crystal, method, remark, rate per path of hopping in the second easiest direction (25 °C) [s⁻¹], rate per path of hopping in the second easiest direction (100 °C) [s⁻¹], rate per path of hopping in the second easiest direction (250 °C) [s⁻¹], rate per path of hopping in the second easiest direction (400 °C) [s⁻¹]
"Al/RuO2(110) (single adatom, bare surface)", transition-state theory on RPBE with rev-vdW-DF2's prefactor, the same calculation in r2SCAN+rVV10 missed its lab check on barriers; the slab's magnetism may be an artefact, 3.9e-13, 5.4e-08, 0.040, 73
adsorbed Zn monomer on Si(100)-(2×1) with one H at each end of every surface dimer, transition-state theory on rev-vdW-DF2 with r²SCAN+rVV10's prefactor, "the same calculation in r2SCAN+rVV10 missed its lab check on barriers; the prefactor is assumed, and may be tenfold off; only a scale, as the barrier is under 3 kT", 5.8e+11, 1e+12, 1.9e+12, 2.8e+12
Ti monomer on Al(110), transition-state theory on r²SCAN+rVV10, "this method missed its lab check on barriers; the adatom is metastable, as it's lower once it enters or rearranges the surface", 8.3e-18, 8.6e-12, 6.2e-05, 0.39
Mg monomer on Mo(211), transition-state theory on PBEsol with r²SCAN+rVV10's prefactor, the same calculation in r2SCAN+rVV10 missed its lab check on barriers, 2.8e-07, 0.0023, 67, 20000